Computed values

formula	symmetry	theory	permittivity at 633 nm (ε1)	permittivity at 633 nm (ε2)
tetragonal Ta5Mo4Pd	No. 123	r2SCAN meta-GGA	-3.4	26
Mg2Ag3Sn2	Immm	r2SCAN meta-GGA	-7.7	14
hexagonal DyMg2Cu9	No. 194	r2SCAN meta-GGA	-14	8.4
ScPtCuSn	F-43m	r2SCAN meta-GGA	-11	22